First-principles data

Task: estimate the r2SCAN+U result for La₂Mn₇O₁₀ (I4̄m2, tetragonal).
Answer: V/N 14 Å^3/atom

Q: What does r2SCAN give for Cs2Ba3Sn12 (P-31m)?
A: The V/N is 41 Å^3/atom.

Q: What does r2SCAN give for CrBe₃ (P6₃/mmc, hexagonal) (without spin polarization)?
A: The shear modulus of elasticity is 124 GPa and the Young modulus is 295 GPa.

Task: estimate the r2SCAN+rVV10 result for Tl₂AgSbSe₄ (I4̄2m, tetragonal).
Answer: computed Eg^dir 0.78 eV

Q: What does r2SCAN give for CuAu₇ (R3, rhombohedral)?
A: The V/N is 17 Å^3/atom.

Q: What does r2SCAN give for CsCd₄S₄Br (P3m1, trigonal)?
A: The net magnetization is 0.0 μB/atom.

Task: estimate the r2SCAN+U result for Cr2O5 (C2/c).
Answer: maximum magnetic moment on an individual atom 1.27 μB, μ_0M_s 0.35 T, absolute value of the spin polarization at EF 100 % and energy of the lowest non-ferromagnetic order relative to the ferromagnetic state 56.8 meV per magnetic atom

Q: What does r2SCAN+rVV10 give for Cs2ZnSnO4 (I-4)?
A: The net magnetization is 0.0 μB/atom.